First-principles data

tetragonal CuGaGeS₄ (I4̄, No. 82) by DFT-HSE06 => E_form -0.6 eV per atom
tetragonal ZrZn₂Al (P4/mmm, No. 123) by DFT-PBEsol => E_form -0.4 eV per atom
trigonal Ca₂MgGeS₄ (P3m1, No. 156) by DFT-r2SCAN => E_form -1.7 eV per atom
monoclinic Sc₄ZrNb₅InC₈ (P2/m, No. 10) by DFT-r2SCAN => E_form -0.7 eV per atom
rhombohedral Ca₂PbSnTe₄ (R3̄m, No. 166) by r2SCAN+rVV10 => E_form -1.1 eV per atom
monoclinic K₂Y₂PtTiO₈ (P2₁, No. 4) by DFT-PBEsol => E_form -2.5 eV per atom
orthorhombic Zr₃Si₂AsS₃ (Pmmn, No. 59) by DFT-r2SCAN => E_form -1.3 eV per atom
cubic ordered Rb₀.₅K₀.₅TaO₃ (Fm3̄m, No. 225) by DFT-r2SCAN => E_form -2.9 eV per atom
rhombohedral Ca₂PdSn(SO₄)₆ (R3, No. 146) by HSEsol => E_form -1.7 eV per atom
tetragonal CsTbTeCl₂ (P4/mbm, No. 127) by r2SCAN+rVV10 => E_form -2.2 eV per atom
tetragonal Ti₂W (I4/mmm, No. 139) by DFT-r2SCAN => E_form 0.1 eV per atom
orthorhombic Ga₁₂Sn₅SiO₃₀ (Amm2, No. 38) by r2SCANh => E_form -2.0 eV per atom
Hf2Zr4SiBr12 (P-1) by r2SCAN+rVV10 => E_form -1.4 eV per atom
triclinic Ba₃BiO₅ (P1̄, No. 2) by r2SCAN+rVV10 => E_form -2.4 eV per atom
BaBe2As2 (P-3m1) by r2SCAN+rVV10 => E_form -0.7 eV per atom
monoclinic Bi₂GaZrVO₉ (Cm, No. 8) by r2SCAN+rVV10 => E_form -2.3 eV per atom
rhombohedral YBO₃ (yttrium borate) (R3̄c, No. 167) by DFT-PBEsol => E_form -3.2 eV per atom
tetragonal TiMnFe₄Si₂ (P4/mmm, No. 123) by DFT-r2SCAN => E_form -0.3 eV per atom
ZnAl2Te4 (Pmn21) by r2SCAN+rVV10 => E_form -0.5 eV per atom
triclinic Sc₃Nb₃F₂₀ (P1, No. 1) by DFT-r2SCAN => E_form -3.6 eV per atom
TiNiAl5 (P4/mmm) by DFT-r2SCAN => E_form -0.4 eV per atom
tetragonal LiTmZrSe₄ (P4₁22, No. 91) by DFT-r2SCAN => E_form -1.8 eV per atom
hexagonal RaSnO₃ (P6₃/mmc, No. 194) by DFT-r2SCAN => E_form -2.4 eV per atom
Sb2O(SO4)(TeO3) (P-1) by DFT-r2SCAN => E_form -1.4 eV per atom
trigonal RhPdBi₂ (P3̄m1, No. 164) by r2SCAN+rVV10 => E_form -0.2 eV per atom
trigonal SrZn₂N₂ (P3̄m1, No. 164) by DFT-HSE06 => E_form -0.3 eV per atom
monoclinic ordered Rb₀.₅Na₀.₂₅Li₀.₂₅YbI₃ (C2/m, No. 12) by r2SCAN+rVV10 => E_form -1.7 eV per atom
rhombohedral MgGa₂N₂ (R3̄m, No. 166) by DFT-r2SCAN => E_form -0.7 eV per atom
monoclinic NbMo₃O₁₁ (P2₁/m, No. 11) by r2SCAN+rVV10 => E_form -2.3 eV per atom
La2FePd6 (Fm-3m) by DFT-r2SCAN => E_form -0.6 eV per atom
monoclinic VWNi₂B₂ (Cm, No. 8) by DFT-r2SCAN => E_form -0.5 eV per atom
rhombohedral TiNb₁₂Se₂₅ (R3m, No. 160) by r2SCAN+rVV10 => E_form -1.0 eV per atom